First-principles data

When the inclusion of four hexagonally stacked layers on (111) in CdTe (F-43m) (both faces together, repeated every 61 Å) is calculated with r²SCAN (remark: not checked against measurements; a shift away from the gap comes only from the repetition), the calculated band gap reduction is -0.006 eV, the valence-band offset relative to the perfect crystal (positive when the edge is higher) is 0.007 eV and the CBM shift relative to the perfect crystal is 0.013 eV.